Computed values

We ran HSE on Cr2Ti2NbN5 (I4mm) (remark: not the ground state) and found that its largest spin moment on one atom is 2.608 μB.

We ran HSE06+D3(BJ) on a neutral Se-on-Te antisite (site 1 of 2) in Hf4SSe5Te2 (P3m1) (36-atom cell, from the pure elements) (remark: doubtful: it includes the strain energy of another functional's geometry) and found that its formation energy is -0.81 eV.